Simulation summary

ZrCu2Ga2 in I4/mmm / PBEsol / elastic constant C33: 188.5 GPa / elastic constant C44: 62.15 GPa / Poisson's ratio (Hill average): 0.342 / longitudinal speed of sound in a polycrystal: 5.016 km/s / transverse speed of sound in a polycrystal: 2.461 km/s / elastic Debye temperature: 332.8 K
AlB4N5 in I-4m2 / GFN1-xTB (tight binding) / elastic constant C33: 547.4 GPa / elastic constant C44: 226.1 GPa / Poisson's ratio (Hill average): 0.201 / Vickers hardness (empirical estimate): 33.59 GPa / longitudinal speed of sound in a polycrystal: 13.27 km/s / transverse speed of sound in a polycrystal: 8.120 km/s
Hf2TaVC4 in I4/mmm / PBEsol / elastic constant C33: 581.6 GPa / elastic constant C44: 181.3 GPa / Poisson's ratio (Hill average): 0.208 / longitudinal speed of sound in a polycrystal: 6.787 km/s / transverse speed of sound in a polycrystal: 4.119 km/s / elastic Debye temperature: 607.8 K
V3GaC2 in P6_3/mmc / PBEsol / elastic constant C33: 380.6 GPa / elastic constant C44: 167.8 GPa / Poisson's ratio (Hill average): 0.213 / longitudinal speed of sound in a polycrystal: 8.157 km/s / transverse speed of sound in a polycrystal: 4.928 km/s / elastic Debye temperature: 737.8 K
ZrSn3S3Se5 in P3m1 / rVV10 / elastic constant C33: 34.85 GPa / elastic constant C44: 8.87 GPa / Poisson's ratio (Hill average): 0.272 / hole mass (harmonic mean over directions): 1.018 m_e
CaSnTe2 in P4/mmm / PBEsol / elastic constant C33: 115.1 GPa / elastic constant C44: 12.67 GPa / Poisson's ratio (Hill average): 0.265 / longitudinal speed of sound in a polycrystal: 3.749 km/s / transverse speed of sound in a polycrystal: 2.119 km/s / elastic Debye temperature: 222.6 K
TaNi6In in P4/mmm / PBEsol / elastic constant C33: 299.5 GPa / elastic constant C44: 125.3 GPa / Poisson's ratio (Hill average): 0.287 / longitudinal speed of sound in a polycrystal: 5.583 km/s / transverse speed of sound in a polycrystal: 3.050 km/s / elastic Debye temperature: 440.5 K
Zr2WTa3 in R-3m / PBEsol / elastic constant C33: 265.4 GPa / elastic constant C44: 48.06 GPa / Drude plasma energy (mean over directions): 4.349 eV / Drude plasma energy (in the basal plane): 4.330 eV / Drude plasma energy (along c): 4.385 eV / resistivity times mean free path, ρλ (mean over directions): 8.344 10⁻¹⁶ Ω m²
HfV2SiC4 in P3m1 / HSE06 / elastic constant C33: 314.7 GPa / elastic constant C44: 8.07 GPa / Poisson's ratio (Hill average): 0.416
La2NiN2 in I4/mmm / PBEsol / elastic constant C33: 269.1 GPa / elastic constant C44: 35.10 GPa / Poisson's ratio (Hill average): 0.300 / longitudinal speed of sound in a polycrystal: 5.171 km/s / transverse speed of sound in a polycrystal: 2.763 km/s / elastic Debye temperature: 360.9 K
dizirconium silicide (Zr2Si) in I4/mcm / PBEsol / elastic constant C33: 252.9 GPa / elastic constant C44: 115.9 GPa / Poisson's ratio (Hill average): 0.218 / longitudinal speed of sound in a polycrystal: 6.476 km/s / transverse speed of sound in a polycrystal: 3.890 km/s / elastic Debye temperature: 481.1 K
ZrCuGa2 in P4/nmm / PBEsol / elastic constant C33: 166.5 GPa / elastic constant C44: 61.90 GPa / Poisson's ratio (Hill average): 0.255 / longitudinal speed of sound in a polycrystal: 5.155 km/s / transverse speed of sound in a polycrystal: 2.954 km/s / elastic Debye temperature: 386.5 K
LaHfPt2Ge2 in P-3m1 / HSE06 / elastic constant C33: 160.6 GPa / elastic constant C44: 48.18 GPa / Poisson's ratio (Hill average): 0.310 / longitudinal speed of sound in a polycrystal: 4.162 km/s / transverse speed of sound in a polycrystal: 2.182 km/s / elastic Debye temperature: 268.0 K
CaAg2GaGe in I4mm / r²SCAN / elastic constant C33: 107.2 GPa / elastic constant C44: 27.25 GPa / Poisson's ratio (Hill average): 0.347 / longitudinal speed of sound in a polycrystal: 4.003 km/s / transverse speed of sound in a polycrystal: 1.936 km/s / elastic Debye temperature: 237.1 K
Gd3HfO in P-4m2 / PBEsol / elastic constant C33: 123.7 GPa / elastic constant C44: 54.65 GPa / highest zone-centre vibration of the computed cell: 391.1 cm⁻¹ / largest spin moment on one atom: 6.941 μB / Poisson's ratio (Hill average): 0.273 / longitudinal speed of sound in a polycrystal: 3.717 km/s
InSnTe3 in P-31m / rVV10 / elastic constant C33: 29.36 GPa / elastic constant C44: 4.60 GPa / Poisson's ratio (Hill average): 0.329